Q: What does r²SCAN on a learned potential's paths give for V(N) migration in epsilon-TaN (P6̄2m, hexagonal) (path: the easiest that leads in all three directions)?
A: The energy barrier for 3D migration is 4.02 eV.

Task: estimate the r²SCAN result for the (110) surface of monoclinic SrRuO₃ (strontium ruthenium oxide) (Cm, monoclinic) (Sr termination above O and 2 O, from the bulk band edges).
Answer: ionisation energy 3.8 eV

Q: What does HSE give for the point defect As(Si) in 24R-SiC (3a position with (x, y, z) = (0, 0, 0.46))?
A: The (+/0) thermodynamic transition level above the valence band edge is 2.54 eV and the (+/0) thermodynamic transition level below the conduction band edge is 0.07 eV.
When SiC (4H, P63mc) is measured, the defect level below the conduction band is 0.127 eV (for As, donor, cubic site).

Q: What does r²SCAN give for the (100) surface of orthorhombic TlNiO₃ (thallium nickel oxide) (Pnma, orthorhombic) (2 O termination above TlO)?
A: The surface energy γ is 1.2 J m⁻².

Q: What does r²SCAN with HSE06 band edges give for the point defect Alᵢ in orthorhombic Ca₃AlP₃ (calcium aluminum phosphide) (Pnma, orthorhombic) (in the growth limit that most favours this defect)?
A: The formation energy at the VBM for charge state +3 is -1.49 eV, the formation energy at the VBM for charge state +1 is 0.87 eV and the formation energy at the VBM for charge state 0 is 2.41 eV.

Q: What does r²SCAN give for the (111) cubic V-Sn compound V₃Sn surface (Pm3̄n, cubic) (3 V termination above Sn and, on the other side, Sn termination above 3 V)?
A: The surface energy γ̄ (mean of top and bottom surfaces) is 2.17 J m⁻² and the average isotropic surface stress (positive = tensile) is 1.2 N/m.

Task: estimate the r²SCAN+U result for the (101̄1) surface of trigonal BaMgNiF₆ (barium magnesium nickel fluoride) (P3̄1c, trigonal) (F termination above F and Ni and, on the other side, F termination above F and Mg).
Answer: surface energy γ̄ (mean of top and bottom surfaces) 0.71 J m⁻², occupied surface-state energy relative to the VBM 0.30 eV, E_CBM − E_SS (lowest unoccupied surface state) 1.21 eV and average isotropic surface stress (positive = tensile) 0.4 N/m

Q: What does r²SCAN+U give for the (001) triclinic Ag₂Co₃(P₂O₇)₂ surface (P1̄, triclinic) (O termination above Ag)?
A: The outward shift δz of outer O atoms with respect to mid-slab is -0.11 Å.

Q: What does r²SCAN give for the (203̄) triclinic PtSi₃P₂ surface (P1, triclinic) (0.5 Si (out of PtSi₂P) termination above SiP, from the bulk band edges)?
A: The ionisation energy is 5.2 eV.

Q: What does r²SCAN+rVV10 give for the (100) surface of tetragonal BaMgBiF (barium magnesium bismuth fluoride) (P4/nmm, tetragonal) (BaMgBiF termination above BaMgBiF)?
A: The surface energy γ is 0.7 J m⁻².

Q: What does r²SCAN give for the (0001) hexagonal Tm-Mg-Ga compound TmMgGa surface (P6̄2m, hexagonal) (Tm₃Ga termination above Mg₃Ga₂)?
A: The workfunction is 3.6 eV.

Task: estimate the HSE result for the (112̄6) surface of rhombohedral Sc₂S₃ (scandium sulfide) (R3̄, rhombohedral) (2 S termination above ScS, from the bulk band edges).
Answer: electron affinity (EA) 3.8 eV

Q: What does DD-RSH-CAM give for the point defect Sn(Sb) in orthorhombic ZnSb (Pbca, orthorhombic)?
A: The (0/-) thermodynamic transition level above the valence band edge is 0.00 eV and the (0/-) thermodynamic transition level below the conduction band edge is 0.58 eV.

Task: estimate the r²SCAN with HSE06 band edges result for the point defect V(O) in rhombohedral Sc₃GaO₆ (scandium gallium oxide) (R3̄, rhombohedral) (Wyck. 18f, x/a = 0.03, y/b = 0.21, z/c = 0.4) (remark: further charges may be stable).
Answer: (2+/+) thermodynamic transition level above the valence band edge 3.39 eV, (2+/+) thermodynamic transition level below the conduction band edge 2.87 eV, (+/0) thermodynamic transition level above the valence band edge 3.59 eV and (+/0) thermodynamic transition level below the conduction band edge 2.68 eV

Task: estimate the r²SCAN result for Ge as a dilute alloying solute in tetragonal Mg₂CoIr₅B₂ (magnesium cobalt iridium boride) (P4/mbm, tetragonal) (remark: it replaces Co; with a chemical potential of -0.34 eV for the replaced atom).
Answer: E_sol relative to the pure solute element -1.52 eV

Task: estimate the r²SCAN+rVV10 with HSE06 band edges result for the point defect Te(Ge) in rhombohedral MgGeTe₂ (R3̄m, rhombohedral) (in the growth limit that most favours this defect) (remark: further charges may be stable).
Answer: formation energy at the VBM for charge state +2 0.83 eV, formation energy at the VBM for charge state +1 0.99 eV and formation energy at the VBM for charge state 0 1.16 eV

Q: What does r²SCAN+rVV10 give for the neutral point defect V(Ge) in tetragonal Cd₂GeSiAs₄ (I4̄, tetragonal) (germanium chemical potential at its upper limit) (remark: ends as As on Ge's site beside a vacancy of As)?
A: The defect formation energy is 2.1 eV.

Q: What does HSE give for the (100) surface of Ba4In2Te2S5 (P4/mbm) (ending in Ba (out of BaS2) over Te, 2 S (out of BaS2) and Ba2In2S, from the bulk band edges)?
A: The electron affinity (EA) is 1.2 eV.

Q: What does r²SCAN with HSE06 band edges give for S vacancy in DyPS4 (I41/acd) (site 32g at 0.09 0.11 0.0) (remark: further charges may be stable)?
A: The no. of unpaired electrons for defect charge +2 is 0.00, the no. of unpaired electrons for defect charge +1 is 1 and the no. of unpaired electrons for defect charge 0 is 0.00.

Task: estimate the r²SCAN result for the (111) double perovskite Sr₂AlTaO₆ surface (Fm3̄m, cubic) (half a layer of Al termination above SrO₃, from the bulk band edges).
Answer: electron affinity (EA) 0.5 eV

Q: What does HSE give for a random alloy of Cu0.5Ag0.5AlSe2 (I-42d)?
A: The calculated E_g^SOC is 2.18 eV and the calculated bowing constant of the band gap is 0.36 eV.

Q: What does r²SCAN give for a self-trapped electron polaron in monoclinic Sr₆Sc₂Al₄O₁₅ (strontium scandium aluminum oxide) (C2, monoclinic) (remark: the carrier may be free)?
A: The trapping energy is 0.50 eV, the energy level below the conduction band minimum is 2.21 eV and the lattice deformation energy is 1.71 eV.

Task: estimate the HSE result for the point defect Hᵢ in rhombohedral In₂S₃ (indium sulfide) (R3̄c, rhombohedral).
Answer: (+/0) thermodynamic transition level above the valence band edge 1.39 eV and (+/0) thermodynamic transition level below the conduction band edge 0.00 eV

Task: estimate the r²SCAN+rVV10 result for the (0001) surface of trigonal SrCd₂As₂ (strontium cadmium arsenide) (P3̄m1, trigonal) (Cd termination above As).
Answer: outward shift δz of outer Cd atoms with respect to mid-slab -0.21 Å